First-principles data

Calculations on a surface Ir atom (bonded to 9 Ir, and to W of the adsorbate; level with the adsorbate-free surface's top heavy atom; one of 3 alike) beside the adsorbed product of the step W(CO)5* → W(CO)4* + CO* (earlier: W(CO)6 dissociates at its bond to CO) on clean Ir(111) (θ = 0.98 nm⁻²) with PBEsol ΔSCF on r2SCAN+rVV10 geometries (remark: its lab check passed, but had no case like this; the product may have lower forms) yield an E_B(Ir 4f7/2) (E_F = 0, calibrated to one experimental line) of 60.50 eV and a ΔBE(Ir 4f7/2) vs. the substrate peak of -0.31 eV.